At the DFT-LDA level, the (100) surface of MgIrZn2 (space group I-4m2) (7.5 Å film) shows a work function of 3.7 eV.
At the HSE level, the (11-20) surface of trigonal CdCrIO6 (space group P312, #149) (d_slab = 5.1 Å) (remark: not the ground state) shows an IP of 7.1 eV.
According to r²SCAN, trigonal RhTe2Y6 (space group P31m, #157) has an a of 8.369 Å and a cell length c of 4.011 Å.
At the HSE level, a neutral Sn-site vacancy in rhombohedral MgPd4Sc2Sn (space group R-3m, #166) (vs. pure elements, 32 atoms/cell) (remark: doubtful: it includes the strain energy of another functional's geometry) shows an E_form of 3.0 eV.
According to HSE, monoclinic Al4In2N3P3 (space group Cm, #8) has a DOS within ~0.4 eV of EF of 0.060 states/eV per atom.
According to GGA-PBEsol, the (0 1 0) surface of orthorhombic CLaSc (space group Pmmn, #59) (d_slab = 18.3 Å) has a work function of 2.7 eV.
At the r²SCAN level, the (10-11) surface of trigonal O6Ru2Sr (space group P-31m, #162) (d_slab = 10.2 Å) shows a mean nearest-neighbour distance of 1.915 Å, a film thickness (nucleus to nucleus) of 9.663 Å and a shortest interatomic distance of 1.714 Å.
At the HSE level, a neutral Zn vacancy in Zn2Si3O8 (space group C2/m) (26-atom cell) (remark: doubtful) shows a computed max. energy gap near EF of 3.754 eV and a total spin magnetic moment of the cell of 2 μ_B.
According to HSE, an As substitutional on Ag in alpha′-Ag3In (space group Pm-3m, #221) (substitution level 1/24) (remark: doubtful) has a substitution energy E_sub of 0.5 eV.
According to r²SCAN, an Ir substitutional on Cu in hexagonal Cu3Sn (space group P63/mmc, #194) (substitution level 1/18) has an a of 5.521 Å, a cell length c of 4.289 Å, an average distance from the dopant site to its 12 nearest neighbors of 2.727 Å and a volume change per atom of 0.769 %.
At the BEEF-vdW level, a B substitutional on C (next to 4 Ge) in monoclinic C3Ge6Si5 (space group Cm, #8) (substitution level 1/6) (remark: doubtful: it includes the strain energy of another functional's geometry) shows a substitution energy E_sub of -1.0 eV.
According to PBEsol+D3, tetragonal As4BeCdSn2 (space group I-42m, #121) (remark: doubtful: it includes the strain energy of another functional's geometry) has an enthalpy of formation of -0.1 eV/atom.
According to HSE, a P substitutional on O (3-fold site) in orthorhombic AsBiMg2O6 (space group Cmcm, #63) (dopant: P, 4.17%) (remark: doubtful) has a computed max. energy gap near EF of 1.957 eV.
At the GGA-PBEsol level, a Cu substitutional on Ag in triclinic Ag2Mg13 (space group P-1, #2) (substitution level 1/6) shows a DOS within ~0.4 eV of EF of 0.366 states/eV per atom.
At the DFT-LDA level, Rh2InP (space group Pmmn) shows a DOS within ~0.2 eV of EF of 0.300 states/eV per atom.
According to mBEEF, a Sb substitutional on Ge in hexagonal GeIrTi (space group P-6m2, #187) (substitution level 1/12) has a DOS within ~0.4 eV of EF of 0.605 states/eV per atom.
According to PBEsol+U, a Bi substitutional on Ti in orthorhombic AgCrS4Ti (space group I212121, #24) (substitution level 1/4) (remark: doubtful: the moment doesn't fit the electron count, so bands are partly filled on this k-mesh) has a total spin magnetic moment of the cell of 11.15 μ_B and a maximum atom-resolved spin moment of 3.206 μ_B.
At the r2SCAN+rVV10 level, a sheet of Mo2SeTe3 (space group Cm) (3 layers) shows a mean nearest-neighbour distance of 2.627 Å, a thickness t measured between outermost atomic centres of 17.71 Å and an average layer spacing d_avg of 7.019 Å.
At the HSE level, a (110)-oriented slab of AsGa2P (thickness ~10 Å, N replacing the outermost As atoms) (remark: doubtful: the cells may differ in a second way, such as a distortion that only some of them made, so their differences needn't come from the stated change) shows a computed lowest direct band-gap energy E_dir of 0.847 eV.
According to HSE, hexagonal PdYZn (space group P-62m, #189) (remark: doubtful: it includes the strain energy of another functional's geometry) has an enthalpy of formation of -0.8 eV/atom.
According to r²SCAN, tetragonal InMg2Pd (space group P4/mmm, #123) has a computed energy band gap of 0.0 eV.
According to HSEsol, orthorhombic CdCu2GeS2Se2 (space group Fmm2, #42) has a strong-absorption onset (α = 10 μm⁻¹) of 2.123 eV, a power reflection coefficient at 589 nm of 28.97 %, an index of refraction at 589 nm of 3.264, an imaginary part of the refractive index at 589 nm of 0.444, an index of refraction at 193 nm of 2.294 and an imaginary part of the refractive index at 193 nm of 1.803.
According to DFT-LDA, the (1 0 0) surface of triclinic Br6Li2MnTl (space group P-1, #2) (d_slab = 10.4 Å) (remark: doubtful: the cells may differ in a second way, such as a distortion that only some of them made, so their differences needn't come from the stated change) has an electron affinity of 6.0 eV.
According to r2SCAN+SOC, the (101) surface of RuIr5Ga4 (space group P4/mmm) (11.2 Å film) (remark: doubtful: it includes the strain energy of another functional's geometry) has a γ_surf of 2.0 J/m2.
According to MS0, a (0001)-oriented slab of Mo2Ta5 (~13 Å slab cut parallel to {111} of the cubic parent structure, with Nb occupying the outermost Ta sites) has a work function of 3.5 eV.
At the GGA-PBEsol level, a neutral O-site vacancy (4-fold site) in monoclinic BaBr2HgO2Pb (space group Cm, #8) (supercell of 28 atoms) shows a computed max. energy gap near EF of 2.323 eV and a computed E_LUMO − E_HOMO of 2.323 eV.
At the MS-PBEl level, a Pd substitutional on Hf in rock-salt hafnium nitride (space group Fm-3m, #225) (substitution level 1/16) (remark: doubtful: it includes the strain energy of another functional's geometry) shows a substitution energy E_sub of 4.1 eV.
At the PET-OMat-S (machine-learned potential) level, an In substitutional on Zn in trigonal P2SrZn2 (space group P-3m1, #164) (substitution level 1/12) shows a substitution energy E_sub of 1.0 eV.
According to r²SCAN, Ag2AlBSe4 (space group I-4) has an electron effective mass of 0.16 m₀.
According to r²SCAN, a neutral N-site vacancy (site 1 of 3) in monoclinic N5Ti6 (space group C2/m, #12) (supercell of 33 atoms) has a mean outward displacement of first-shell atoms from the defect site of 0.044 Å and a largest displacement magnitude among host-lattice atoms of 0.063 Å.
At the r2SCAN+rVV10 level, RbNiInCl6 (space group P312) shows a maximum atom-resolved spin moment of 1.630 μ_B.
At the DD-r2SCANH level, N substituting for P (site 3 of 3) in Ga2Al4P3As3 (space group Cm) (1 in 6) shows a computed max. energy gap near EF of 1.125 eV and a computed E_LUMO − E_HOMO of 1.125 eV.